Calculated properties

| crystal | case | functional | remark | (+1/0) charge transition level above the VBM of orthorhombic Hf0.5Zr0.5O2 [eV] | (0/-1) charge transition level above the VBM of orthorhombic Hf0.5Zr0.5O2 [eV] | (-1/-2) charge transition level above the VBM of orthorhombic Hf0.5Zr0.5O2 [eV] |
|---|---|---|---|---|---|---|
| vacant O site near the interface of orthorhombic-phase Hf0.5Zr0.5O2(100) on amorphous Al2O3 | 5.9 Å into the orthorhombic Hf0.5Zr0.5O2 from interface 1, at a site bonded to 1 Hf + 2 Zr | TASK | one site in one model; a metastable level in HSE06; the same calculation in HSE06 missed its lab check | 3.73 | 4.65 | 4.58 |